Calculated properties

Q: What does harmonic transition-state theory on r²SCAN+rVV10//rev-vdW-DF2 give for the reaction SiH3Cl* → SiH3* + Cl* on Mo(111) (remark: the same calculation in rev-vdW-DF2 missed its lab check on barriers; it probably has a faster way to split)?
A: The log10 of the forward rate constant in s⁻¹ (200 °C) is 12.1, the log10 of the forward rate constant in s⁻¹ (300 °C) is 12.2, the log10 of the forward rate constant in s⁻¹ (400 °C) is 12.3, the log10 of the backward rate constant in s⁻¹ (300 °C, per site at unit coverages) is -7.9 and the log10 of the reaction probability per collision from the gas (300 °C) is 0.0.

Q: What does harmonic transition-state theory on RPBE//rev-vdW-DF2 give for SiBrI2_ads → SiI2_ads + Br_ads on silicon-terminated tetragonal MoSi2(112) (remark: the surface itself rearranges)?
A: The log10 of the forward rate constant in s⁻¹ (200 °C) is 7.7, the log10 of the forward rate constant in s⁻¹ (300 °C) is 8.6 and the log10 of the forward rate constant in s⁻¹ (400 °C) is 9.2.

Task: estimate the harmonic transition-state theory on optB88-vdW//rev-vdW-DF2 result for the decomposition of adsorbed Al(acac) to adsorbed Al and adsorbed acac on the (111) surface of iridium (acac: acetylacetonate) (remark: the same calculation in rev-vdW-DF2 missed its lab check on barriers; DFT didn't follow the whole path).
Answer: log10 of the forward rate constant in s⁻¹ (200 °C) -11.0, log10 of the forward rate constant in s⁻¹ (300 °C) -7.2, log10 of the forward rate constant in s⁻¹ (400 °C) -4.4 and log10 of the backward rate constant in s⁻¹ (300 °C, per site at unit coverages) 8.9

Q: What does harmonic transition-state theory on r²SCAN+rVV10//rev-vdW-DF2 give for SiH* → H* + Si* on Ru(0001) (remark: the same calculation in rev-vdW-DF2 missed its lab check on barriers)?
A: The log10 of the forward rate constant in s⁻¹ (200 °C) is 12.4, the log10 of the forward rate constant in s⁻¹ (300 °C) is 12.5, the log10 of the forward rate constant in s⁻¹ (400 °C) is 12.6 and the log10 of the backward rate constant in s⁻¹ (300 °C, per site at unit coverages) is 10.3.

Task: estimate the harmonic transition-state theory on r²SCAN+rVV10//rev-vdW-DF2 result for PF3(a) → PF2(a) + F(a) on NiSi(111)-Ni/Si (remark: the same calculation in rev-vdW-DF2 missed its lab check on barriers).
Answer: log10 of the forward rate constant in s⁻¹ (200 °C) 4.9, log10 of the forward rate constant in s⁻¹ (300 °C) 6.2, log10 of the forward rate constant in s⁻¹ (400 °C) 7.2, log10 of the backward rate constant in s⁻¹ (300 °C, per site at unit coverages) -4.3 and log10 of the reaction probability per collision from the gas (300 °C) -0.9

Q: What does harmonic transition-state theory on optB88-vdW//rev-vdW-DF2 give for the loss of one Br atom from adsorbed WOBr2 to the W(110) surface, leaving WOBr* and Br* (remark: the same calculation in rev-vdW-DF2 missed its lab check on barriers; an earlier saddle may be higher)?
A: The log10 of the forward rate constant in s⁻¹ (200 °C) is 13.0, the log10 of the forward rate constant in s⁻¹ (300 °C) is 12.9, the log10 of the forward rate constant in s⁻¹ (400 °C) is 12.8 and the log10 of the backward rate constant in s⁻¹ (300 °C, per site at unit coverages) is 4.3.

Task: estimate the harmonic transition-state theory on r²SCAN+rVV10//rev-vdW-DF2 result for the loss of one H atom from adsorbed CCHCHCHCCH2CH2CO to the Rh(211) surface, leaving CCHCHCHCCHCH2CO* and H* (remark: the same calculation in rev-vdW-DF2 missed its lab check on barriers; the slab's lower magnetic state isn't used).
Answer: log10 of the forward rate constant in s⁻¹ (200 °C) 9.8, log10 of the forward rate constant in s⁻¹ (300 °C) 10.3, log10 of the forward rate constant in s⁻¹ (400 °C) 10.6 and log10 of the backward rate constant in s⁻¹ (300 °C, per site at unit coverages) 5.4

Task: estimate the harmonic transition-state theory on optB88-vdW//rev-vdW-DF2 result for the reaction Ni(Me-amd)* → Ni* + Me-amd* on Al/Ni-terminated NiAl(110) precovered with 5.3 Al(CH3) per nm² (0.94 nm² cell, Me-amd: N,N'-dimethylacetamidinate) (remark: the same calculation in rev-vdW-DF2 missed its lab check on clean surfaces' barriers; an adsorbed state may be short-lived; the saddle has no imaginary mode on a rigid slab).
Answer: log10 of the forward rate constant in s⁻¹ (200 °C) 7.7, log10 of the forward rate constant in s⁻¹ (300 °C) 8.6, log10 of the forward rate constant in s⁻¹ (400 °C) 9.2 and log10 of the backward rate constant in s⁻¹ (300 °C, per site at unit coverages) 4.1

Q: What does harmonic transition-state theory on rev-vdW-DF2 give for the loss of one N atom from adsorbed N2O to the Cu(111) surface, leaving NO* and N* (remark: this method missed its lab check on barriers)?
A: The log10 of the forward rate constant in s⁻¹ (200 °C) is -3.2, the log10 of the forward rate constant in s⁻¹ (300 °C) is -0.8, the log10 of the forward rate constant in s⁻¹ (400 °C) is 0.9, the log10 of the backward rate constant in s⁻¹ (300 °C, per site at unit coverages) is 8.6 and the log10 of the reaction probability per collision from the gas (300 °C) is -13.7.

Task: estimate the harmonic transition-state theory on r²SCAN+rVV10//rev-vdW-DF2 result for the reaction MoH(NH3)Cp2* → MoHCp2* + NH3* on Mo/N-terminated β-Mo2N(001) (remark: the same calculation in rev-vdW-DF2 missed its lab check on barriers).
Answer: log10 of the forward rate constant in s⁻¹ (200 °C) 7.7, log10 of the forward rate constant in s⁻¹ (300 °C) 8.8 and log10 of the forward rate constant in s⁻¹ (400 °C) 9.5